Calculated properties

formula & case & theory & remark & net spin magnetization summed over all As sites [electrons] & net spin magnetization summed over all Ga sites [electrons] & net spin magnetization summed over all Si sites [electrons] \\
\hline
GaAs (gallium arsenide) & Si at the As position next to a missing As atom, spin-1/2 center with charge +1, near-Cs symmetry & DFT-HSE06 & this charge is never the stable one & 0.24 & 0.76 & 0.00 \\